{"formula": "stannite Cu2CdSiTe4", "sg": "I-42m", "xc": "HSEsol", "energy of formation [eV/atom]": -0.29}